gaseous MoH((CH3)3CN)2Cl; ωB97X-D3(BJ); μ_tot: 4.06 D